## orthorhombic V₁₁Mo [Immm]
PET-MAD-S 1.6 (machine-learned potential) results
E_form: -0.04 eV/atom

## tetragonal Ba₄Zr₃TiO₁₂ [P4/mmm], at 2 GPa
r2SCAN results
cell length a: 4.150 angstrom
unit cell dimension c: 16.51 angstrom
ρ: 6.207 g cm⁻³
nearest-neighbor distance averaged over all atoms: 2.217 angstrom

## orthorhombic CaPd₆Bi [Amm2]
HSE06 results
density of states N(E) averaged over approximately EF ± 0.4 eV: 0.256 states/eV per atom

## trigonal MoVSSe₃ [P3m1]
PBEsol+DMFT results
max. long-lived d moment (PM state): 0.543 μB
maximum short-time (τ = 0) d-shell moment: 1.932 μB
quasiparticle mass enhancement factor m*/mb: 1.449

## monoclinic Mg₂PbSnS₄ [P2/m]
r2SCAN results
computed electronic band gap: 0.84 eV

## tetragonal Pd₂Co₃Pt₂Ni [I4̄m2], -0.75% biaxial strain in the (100) plane
HSE06 results
magnetization M: 1.13 Bohr magnetons per atom

## cubic MgLaYAl [P4̄3m]
HSE03 results
density of states N(E) averaged over approximately EF ± 0.4 eV: 0.626 states/eV per atom

## monoclinic gallium(III) sulfide, +1.12% shear strain between [001] and [010]
r2SCAN results
energy relative to the unstrained structure: 0.239 meV per atom
τ_shear: 0.318 GPa

## orthorhombic Pb₃STe₂ [Immm], -1.5% biaxial strain in the (010) plane
GLLB-SC results
remark: doubtful
conduction-band effective mass: 0.17 m_0

## BaSr3Pt4Te4 [C2/m], +1% uniaxial strain along [010]
PBEsol results
atomic volume: 26.4 Å3/atom

## rhombohedral Cu₆Pb [R3̄m]
HSE06 results
computed electronic band gap: 0.00 eV

## monoclinic C₅H₅ClIAs [P2₁/m], at 3 GPa
PBEsol+D3(BJ) results
remark: doubtful
conduction-band effective mass: 1.42 m_0